DFT results

Yb-doped polar orthorhombic HfO₂ (Pca2₁) with Yb on 6.25% of cation sites and charge-compensating vacancies on 1.56% of O sites, mechanically free, single SQS configuration Hf₃₀Yb₂O₆₃, uniform polarization flip, spacer layers turn polar and polar layers turn into spacers by PBEsol (remark: not checked against measurements) => energy of the switched state relative to the initial state, with the dopant sites unchanged 14.8 meV per formula unit, spontaneous polarization Ps (half the switched charge along c) 49.7 μC/cm²
Mg-doped polar orthorhombic HfO₂ (Pca2₁) with Mg on 3.12% of cation sites and charge-compensating vacancies on 1.56% of O sites, (111) film, +3% biaxial strain, Hf₃₁MgO₆₃ SQS cell, homogeneous polarization switching with polar and spacer layers interchanged by PBEsol (remark: not checked against measurements) => energy of the switched state relative to the initial state, with the dopant sites unchanged 9.1 meV per formula unit, spontaneous polarization Ps (half the switched charge along c) 42.0 μC/cm²